compound & symmetry & system & functional & remark & result \\
\hline
tetragonal Ga$_2$AlPAs$_2$ & I$\bar{4}$m2, no. 119 & (100) slab, film thickness 5.9 Å & DFT-PBEsol & - & average distance from each atom to its closest neighbor 2.399 Å; extent of the slab's atomic coordinates along the surface normal 4.505 Å; separation of the closest pair of atoms 2.350 Å \\
LiAl (lithium aluminide) & - & (110) film, thickness of about 11 Å, with substitution of the outermost Li by Cd & DFT-PBE & - & average distance from each atom to its closest neighbor 2.750 Å; separation of the outermost nuclei along the surface normal 10.53 Å; nearest-neighbour separation between a substitutional atom and the host film 2.789 Å \\
hexagonal close-packed palladium & - & (10$\bar{1}$0) slab, film thickness 14.1 Å & DFT-PBEsol & - & average distance from each atom to its closest neighbor 2.685 Å; extent of the slab's atomic coordinates along the surface normal 12.12 Å; separation of the closest pair of atoms 2.670 Å \\
zinc-blende AlAs & F-43m & (110) surface, 8.0 Å film & DFT-PBEsol & - & average distance from each atom to its closest neighbor 2.439 Å; extent of the slab's atomic coordinates along the surface normal 6.526 Å; separation of the closest pair of atoms 2.430 Å \\
Cu3Al2 & C2/m & (100) surface, 3.5 Å film & DFT-PBEsol & - & average distance from each atom to its closest neighbor 2.495 Å; extent of the slab's atomic coordinates along the surface normal 2.360 Å; separation of the closest pair of atoms 2.485 Å \\
rhombohedral cadmium metastannate & - & (0001) slab, film thickness 15.0 Å & DFT-PBEsol & - & average distance from each atom to its closest neighbor 2.083 Å; extent of the slab's atomic coordinates along the surface normal 12.89 Å; separation of the closest pair of atoms 2.037 Å \\
trigonal CaCuAlSb$_2$ & P3m1, no. 156 & (11$\bar{2}$0) slab, film thickness 4.4 Å & DFT-PBEsol & - & average distance from each atom to its closest neighbor 2.660 Å; extent of the slab's atomic coordinates along the surface normal 2.880 Å; separation of the closest pair of atoms 2.505 Å \\
orthorhombic NbAl & Cmmm, no. 65 & (010) slab, film thickness 6.4 Å & DFT-PBEsol & - & average distance from each atom to its closest neighbor 2.770 Å; extent of the slab's atomic coordinates along the surface normal 4.225 Å; separation of the closest pair of atoms 2.769 Å \\
monoclinic Nb$_2$S$_5$ & C2, no. 5 & (100) slab, film thickness 7.8 Å & DFT-PBE & - & average distance from each atom to its closest neighbor 2.281 Å; extent of the slab's atomic coordinates along the surface normal 6.373 Å; separation of the closest pair of atoms 2.144 Å \\
MgNiO2 & R-3m & (11-20) surface, 6.0 Å film & DFT-PBEsol & - & average distance from each atom to its closest neighbor 1.994 Å; extent of the slab's atomic coordinates along the surface normal 4.310 Å; separation of the closest pair of atoms 1.961 Å \\
orthorhombic Sn (tin) & Imma, no. 74 & (100) slab, film thickness 8.6 Å & DFT-PBE & - & average distance from each atom to its closest neighbor 3.053 Å; extent of the slab's atomic coordinates along the surface normal 5.575 Å; separation of the closest pair of atoms 3.044 Å \\
rhombohedral BeTiCTe & R3m, no. 160 & (11$\bar{2}$0) slab, film thickness 8.4 Å & DFT-PBEsol & doubtful: the cells may differ in a second way, such as a distortion that only some of them made, so their differences needn't come from the stated change & average distance from each atom to its closest neighbor 1.997 Å; extent of the slab's atomic coordinates along the surface normal 9.428 Å; separation of the closest pair of atoms 1.770 Å \\
CuMgO₂ (001) surface & I4₁/amd, tetragonal & 4.5 Å thick & DFT (LDA) & - & average distance from each atom to its closest neighbor 2.000 Å; extent of the slab's atomic coordinates along the surface normal 2.438 Å; separation of the closest pair of atoms 2.000 Å \\
orthorhombic FeCo$_3$B$_2$ & Fmm2, no. 42 & (110) slab, film thickness 5.5 Å & DFT-PBE & - & average distance from each atom to its closest neighbor 2.040 Å; extent of the slab's atomic coordinates along the surface normal 4.494 Å; separation of the closest pair of atoms 1.965 Å \\
monoclinic RuNiSi$_4$ & C2/m, no. 12 & (100) slab, film thickness 18.8 Å & DFT-PBE & - & average distance from each atom to its closest neighbor 2.341 Å; extent of the slab's atomic coordinates along the surface normal 17.07 Å; separation of the closest pair of atoms 2.293 Å \\
ZrSb & - & (001) film, thickness of about 8 Å, with substitution of the outermost Sb by As & DFT-PBEsol & - & average distance from each atom to its closest neighbor 2.805 Å; separation of the outermost nuclei along the surface normal 6.584 Å; nearest-neighbour separation between a substitutional atom and the host film 2.719 Å \\
rhombohedral TlGaPAs & R3m, no. 160 & (11$\bar{2}$0) slab, film thickness 8.3 Å & DFT-PBEsol & - & average distance from each atom to its closest neighbor 2.420 Å; extent of the slab's atomic coordinates along the surface normal 6.926 Å; separation of the closest pair of atoms 2.316 Å \\
trigonal HfZr$_2$N$_3$ & P$\bar{3}$m1, no. 164 & (10$\bar{1}$0) slab, film thickness 8.3 Å & DFT-PBEsol & - & average distance from each atom to its closest neighbor 2.141 Å; extent of the slab's atomic coordinates along the surface normal 7.027 Å; separation of the closest pair of atoms 2.030 Å \\
Zr$_3$PtSeS$_7$ & - & sheet & DFT-r2SCAN & - & average distance from each atom to its closest neighbor 2.485 Å; separation of the outermost nuclei along the surface normal 3.081 Å; lattice parameter a 7.280 Å; lattice constant b 12.53 Å; mean nearest-neighbour (NN) distance of platinum for a coordination number of 6 2.466 Å; mean nearest-neighbour (NN) distance of zirconium for a coordination number of 6 2.583 Å \\
rhombohedral KBiO$_3$ (potassium bismuthate) & R$\bar{3}$c, no. 167 & (11$\bar{2}$0) slab, film thickness 6.0 Å & DFT-PBE & - & average distance from each atom to its closest neighbor 2.195 Å; extent of the slab's atomic coordinates along the surface normal 5.404 Å; separation of the closest pair of atoms 1.989 Å \\
orthorhombic PbCdS$_2$ & Pmn2$_1$, no. 31 & (100) slab, film thickness 7.7 Å & DFT-PBEsol & - & average distance from each atom to its closest neighbor 2.512 Å; extent of the slab's atomic coordinates along the surface normal 7.048 Å; separation of the closest pair of atoms 2.368 Å \\
rhombohedral PbSi$_3$C$_3$Sn & R3m, no. 160 & sheet, 1 ML & rev-vdW-DF2 & - & average distance from each atom to its closest neighbor 2.059 Å; separation of the outermost nuclei along the surface normal 10.66 Å; lattice parameter a 3.140 Å \\
orthorhombic AuIn$_4$ & Ccce, no. 68 & (110) slab, film thickness 8.6 Å & DFT-PBE & - & average distance from each atom to its closest neighbor 2.830 Å; extent of the slab's atomic coordinates along the surface normal 7.423 Å; separation of the closest pair of atoms 2.807 Å \\
tetragonal silicon disulfide & I$\bar{4}$2d, no. 122 & (110) slab, film thickness 9.5 Å & DFT-PBEsol & - & average distance from each atom to its closest neighbor 2.084 Å; extent of the slab's atomic coordinates along the surface normal 9.330 Å; separation of the closest pair of atoms 1.947 Å \\
monoclinic Mo$_3$S$_5$Se & Cm, no. 8 & sheet, 2 monolayers & PBE+D3(BJ) & - & average distance from each atom to its closest neighbor 2.412 Å; separation of the outermost nuclei along the surface normal 9.403 Å; mean layer spacing 6.091 Å \\
monoclinic Ba$_3$Cd$_2$As$_4$ & C2/m, no. 12 & (010) slab, film thickness 4.7 Å & DFT-PBE & - & average distance from each atom to its closest neighbor 2.801 Å; extent of the slab's atomic coordinates along the surface normal 2.689 Å; separation of the closest pair of atoms 2.420 Å \\
orthorhombic TiTaSi$_4$ & Amm2, no. 38 & (010) slab, film thickness 3.6 Å & DFT-PBE & - & average distance from each atom to its closest neighbor 2.473 Å; extent of the slab's atomic coordinates along the surface normal 3.413 Å; separation of the closest pair of atoms 2.366 Å \\
Hg2Zn2Se2TeS & R3m & (11-20) surface, 10.7 Å film & DFT-PBE & - & average distance from each atom to its closest neighbor 2.490 Å; extent of the slab's atomic coordinates along the surface normal 9.222 Å; separation of the closest pair of atoms 2.315 Å \\
CsGaS2-mC16 & C2/c & (001) surface, 8.3 Å film & DFT-PBE & - & average distance from each atom to its closest neighbor 2.579 Å; extent of the slab's atomic coordinates along the surface normal 7.334 Å; separation of the closest pair of atoms 2.141 Å \\
orthorhombic PtAuSn$_8$ & C222, no. 21 & (100) slab, film thickness 6.4 Å & DFT-PBEsol & - & average distance from each atom to its closest neighbor 2.777 Å; extent of the slab's atomic coordinates along the surface normal 4.409 Å; separation of the closest pair of atoms 2.709 Å \\
cubic magnesium stannide & - & (110) slab, film thickness 7.1 Å & DFT-PBEsol & - & average distance from each atom to its closest neighbor 2.892 Å; extent of the slab's atomic coordinates along the surface normal 5.192 Å; separation of the closest pair of atoms 2.855 Å \\
monoclinic HfZrS$_4$ & C2/m, no. 12 & sheet, 1 ML & PBE+D3(BJ) & - & average distance from each atom to its closest neighbor 2.548 Å; separation of the outermost nuclei along the surface normal 2.919 Å; lattice parameter a 3.631 Å; lattice constant b 6.286 Å \\